Within r2SCAN+rVV10, LaCuPBr in No. 166 is found to have an electron effective mass of 0.84 m_0.
CeAsO₃ in No. 14 was studied in r2SCAN+U, where its electron effective mass equals 50.00 m_0.
Within r2SCAN+rVV10, Rb3Cd2Br7 in I4/mmm is found to have an electron effective mass of 0.40 m_0.
BiAlO₃ in No. 167 was studied in r2SCAN, where its electron effective mass equals 0.45 m_0.
Na2UO4 in Pccn was studied in r2SCAN, where its electron effective mass equals 29.00 m_0.
Within r2SCAN, BiTa₃(PO₄)₆ in No. 146 is found to have an electron effective mass of 6.50 m_0.
Within r2SCAN+U, Mg3FeCr8O16 in P1 is found to have an electron effective mass of 3.00 m_0.
CsRbTeF₆ in No. 143 was studied in r2SCAN, where its electron effective mass equals 4.30 m_0.
Sr2AgAs in Fm-3m was studied in r2SCAN+rVV10, where its electron effective mass equals 0.16 m_0.
Mn5FeO12 in C2/m was studied in r2SCAN+U+rVV10, where its electron effective mass equals 1.60 m_0.
Cs₄La₃BiS₈ in No. 166 was studied in r2SCAN+rVV10, where its electron effective mass equals 0.65 m_0.
C₃₀H₃₀N₄O₈ in No. 2 was studied in r2SCAN+rVV10, where its electron effective mass equals 4.20 m_0.